Computed values

Compound; Case; Theory; Remark; Average low-frequency dielectric constant at constant strain; one third of the trace of the optical dielectric tensor; Lowest eigenvalue of the clamped static dielectric tensor; Intermediate principal value of the clamped static dielectric tensor; Largest principal static dielectric constant at fixed strain
monoclinic P21/c Hf0.5Zr0.5O2 with uncompensated V_O on 6.25% of the O sites; fully relaxed, single Hf16Zr16O60 SQS; PBEsol; not checked against measurements; 20.6; 6.43; 17.4; 20.8; 23.7